Calculated properties

* boron arsenide in Fmm2: r2SCAN+rVV10 min. optical phonon freq. at Γ (imag. as negative) 169.0 1/cm
* MnFe₂ in P3̄m1, (0001)-plane biaxial strain: -1.5%: PET-OMat-S (machine-learned potential) min. optical phonon freq. at Γ (imag. as negative) 114.1 1/cm